First-principles data

1. Mo3RhB3 (Cmcm, no. 63), single Mo ↔ Rh site swap, charge: 0: r²SCAN ΔE for site exchange of a nearby atom pair 1.43 eV
2. NaPrTiO4 (P4/nmm), neutral Ti vacancy, Ti-rich: r²SCAN E_f (unrelaxed) 16.99 eV, change in total magnetization ΔM (4f moments not counted) 2 μB
3. Sc2CrF8 (111) surface (C2/m, no. 12), F termination above F and F: r2SCAN+U surface formation energy 0.28 J/m^2
4. zinc-blende SiGe (F-43m, no. 216), arsenic–vacancy complex (As_{Si}–Vac_{Ge}), an ordered alloy: HSE06 (remark: As_Si–v_Ge(-2) can rearrange into a lower defect) M_tot (q = -2) 1 μB
5. Li5Tl2 (R-3m, no. 166), neutral thallium vacancy defect, Tl-rich: r²SCAN E_f (unrelaxed) 1.46 eV
6. Ag2Sn3Se4 (110) surface (C2/m, no. 12), a half-occupied layer of Sn termination above Se, from the bulk band edges: HSE06 ionization potential 5.01 eV
7. MgCuAl2 (Cmcm, no. 63), neutral aluminum vacancy defect, Al-rich: r²SCAN defect formation enthalpy ΔHf 1.63 eV
8. BaSi7N10 (Pc, no. 7), silicon-on-nitrogen antisite defect, site 2a at 0.22 0.16 0.34: r2SCAN with HSE06 band edges (remark: further charges may be stable) E(+3/+2) - E_VBM 0.61 eV, E_CBM - E(+3/+2) 4.66 eV, E(+2/+1) - E_VBM 1.30 eV, E_CBM - E(+2/+1) 3.97 eV, E(+1/0) - E_VBM 1.96 eV, donor ionization energy (+1/0) 3.32 eV
9. β2-Na2ThF6 (10-10) surface, F termination above Na: r²SCAN theoretical surface gap 7.35 eV
10. HfSn (110) surface (P2_13, no. 198), Sn termination above HfSn: r²SCAN work function φ 4.45 eV
11. Ba4SeS3 (Cmmm), V on Ba's site, site 4j at 0 0.25 0.5: r2SCAN+rVV10 with HSE06 band edges E(+3/+2) - E_VBM 0.03 eV, E_CBM - E(+3/+2) 2.96 eV, E(+2/+1) - E_VBM 0.94 eV, E_CBM - E(+2/+1) 2.05 eV, E(+1/0) - E_VBM 1.75 eV, donor ionization energy (+1/0) 1.25 eV
12. Ti2NiIr (111) surface (Fm-3m, no. 225), a half-occupied layer of Ni termination above Ti: r²SCAN surface formation energy 1.89 J/m^2